DFT results

compound; symmetry; system; theory; remark; result
wurtzite ZnO; P63mc; B on O's site, charge +3, B relaxed off the site, like an interstitial beside a vacancy, no free-carrier scattering, 1e20 defects/cm³, averaged over directions; HSE06 (partly with r²SCAN force constants) + T-matrix and Boltzmann transport; "the same calculation in r2SCAN missed its lab check on dopants that give free carriers; from a small supercell, whose images affect the defect strongly; the force constants are rough"; lattice thermal conductivity at 300 K (with only the defect's mass change) 54.0 W/(m K)
zinc-blende Ge0.5Si0.5; -; point defect S_Ge, ordered model, neutral, 1e20 defects/cm³; r²SCAN + T-matrix and Boltzmann transport; "this method missed its lab check; rough, as its electronic state depends on the k-points; the real, disordered material conducts heat much less well; rough, as a distortion around the defect is nearly unstable; sensitive to a small gap between the defect's levels"; "lattice thermal conductivity at 300 K (with only the defect's mass change) 96.1 W/(m K); lattice thermal conductivity at 300 K (with only the defect's force-constant change) 22.4 W/(m K)"
zinc-blende BP; F-43m; La on B's site, charge +1, 1 unpaired electron, La relaxed off the site, no free-carrier scattering; r²SCAN + T-matrix and Boltzmann transport; "this method missed its lab check on dopants that give free carriers; leaves out scattering by the defect's spin or reorientation; rough, as it's largely extrapolated to long waves; rough, as its electronic state depends on the k-points; rough, as an atom is too loosely held to be harmonic"; lattice thermal conductivity at 300 K (1e21 defects/cm³) 20.9 W/(m K)
3C-SiC; -; point defect Co_Si, neutral, 1 unpaired electron; PBEsol (partly with r²SCAN force constants) + T-matrix and Boltzmann transport; "the same calculation in r2SCAN missed its lab check; leaves out scattering by the defect's spin or reorientation; rough, as its spin state depends on the k-points; rough, as an atom is too loosely held to be harmonic"; "lattice thermal conductivity at 300 K (1e17 defects/cm³) 471 W/(m K); lattice thermal conductivity at 300 K (1e18 defects/cm³) 412 W/(m K); lattice thermal conductivity at 300 K (1e19 defects/cm³) 261 W/(m K); lattice thermal conductivity at 300 K (1e20 defects/cm³) 88.3 W/(m K)"